Calculated properties

r²SCAN gives O vacancy decorated with 2 H atoms near the amorphous SiO2/amorphous InGaZnO4 interface (0.7 Å from interface 2 on the amorphous InGaZnO4 side) (remark: one site in one model; not checked against measurements) an E_bind(2 H) referenced to free atoms, positive for binding, q = 0 for both initial and final states of 5.45 eV. HSE predicts that O vacancy decorated with 2 H atoms near the amorphous Al2O3/amorphous InGaZn4O7 interface (6.4 Å from interface 1 on the amorphous InGaZn4O7 side) (remark: one site in one model; the passivant doesn't stay bonded at the defect; a nearby site is lower; a lower state of another sort isn't counted; includes a wider rearrangement of the stack; not checked against measurements) has a passivation energy gain relative to 2 free H atoms (positive = bound), for the Fermi level at E_C in a-InGaZn4O7 of 5.63 eV. r²SCAN predicts that O vacancy decorated with 2 H atoms near the amorphous Al2O3/amorphous InGaZnO4 interface (0.4 Å from interface 2 on the amorphous Al2O3 side) (remark: one site in one model; not checked against measurements) has an E_bind(2 H) referenced to free atoms, positive for binding, q = 0 for both initial and final states of 4.35 eV. HISS predicts that an O vacancy with added 2 H near the interface of amorphous Al2O3 on β-Ga2O3(-201) (1.1 Å into the β-Ga2O3 from interface 1) (remark: one site in one model; the passivant doesn't stay bonded at the defect; includes a wider rearrangement of the stack; not checked against measurements) has a binding energy (positive if bound) relative to 2 free H atoms (Fermi level at the VBM of β-Ga2O3) of 12.44 eV and a binding energy (positive if bound) relative to 2 free H atoms (Fermi level at mid-gap of β-Ga2O3) of 7.09 eV. r²SCAN gives a near-interfacial (V_O + 2 H) defect in the a-Al2O3/bixbyite In2O3(001) heterostructure (0.1 Å from interface 1 on the amorphous Al2O3 side) (remark: one site in one model; a nearby site is lower; a lower state of another sort isn't counted; a lower structure may be missing; the passivant doesn't stay bonded at the defect; the defect moves or rebonds away from this site; includes a wider rearrangement of the stack; an unsure charge correction; not checked against measurements) a binding energy (positive if bound) relative to 2 free H atoms (Fermi level at the VBM of bixbyite In2O3) of 9.73 eV, a binding energy (positive if bound) relative to 2 free H atoms (Fermi level at mid-gap of bixbyite In2O3) of 8.07 eV and a binding energy (positive if bound) relative to 2 free H atoms (Fermi level at the CBM of bixbyite In2O3) of 6.40 eV. HSE predicts that O vacancy decorated with 2 H atoms near the amorphous HfO2/amorphous SiO2 interface (0.3 Å from interface 1 on the amorphous HfO2 side) (remark: one site in one model; a lower structure may be missing; not checked against measurements) has an E_bind(2 H) referenced to free atoms, positive for binding, q = +2 for both initial and final states of 4.50 eV and an E_B (positive = exothermic binding) from 2 atomic H, midgap E_F in a-HfO2 of 4.50 eV. HISS predicts that O vacancy decorated with 2 H atoms near the amorphous Al2O3/amorphous InGa3Zn2O8 interface (2.6 Å from interface 1 on the amorphous InGa3Zn2O8 side) (remark: one site in one model; includes a wider rearrangement of the stack; a lower structure may be missing; the passivant doesn't stay bonded at the defect; an unsure charge correction; its depth differs with its charge; not checked against measurements) has a −ΔE for the capture of 2 free H atoms, E_F at the VBM of a-InGa3Zn2O8 of 12.09 eV and an E_B (positive = exothermic binding) from 2 atomic H, midgap E_F in a-InGa3Zn2O8 of 8.28 eV.